Calculated properties

Calculations on Zn2As2O7 (space group C2/c) with DFT (r2SCAN) yield a bulk modulus B of 71 GPa.
Experimentally, V2O5 (Pmmn) has a bulk modulus of 50 GPa. Calculations on V2O5 (space group P41) with r2SCAN+U yield a bulk modulus B of 23 GPa.
Calculations on CoSc2HfO6 (space group Ibca) with r2SCAN+U yield a bulk modulus B of 182 GPa.
With DFT-PBEsol, we obtain for ScRu4Ge2 (space group P42/mnm) a bulk modulus B of 211 GPa.
With r2SCAN+rVV10, we obtain for MgHgZn2Te4 (space group I-42m) a bulk modulus B of 46 GPa.
Calculations on Sr2Ag2SeSF2 (space group P4mm) with r2SCAN+rVV10 yield a bulk modulus B of 66 GPa.
Calculations on HfTaGaB3 (space group Cmcm) with DFT (r2SCAN) yield a bulk modulus B of 221 GPa.
With r2SCAN+rVV10, we obtain for Ba4HfBi4 (space group P-43n) a bulk modulus B of 31 GPa.
With DFT (r2SCAN), we obtain for RbLuO2 (space group P63/mmc) a bulk modulus B of 94 GPa.
With DFT (r2SCAN), we obtain for Pt3Te8 (space group P-3m1) a bulk modulus B of 45 GPa.
Calculations on Ca2Ge3O8 (space group R-3c) with DFT (r2SCAN) yield a bulk modulus B of 126 GPa.
Calculations on CsBiTeS (space group P21/c) with r2SCAN+rVV10 yield a bulk modulus B of 24 GPa.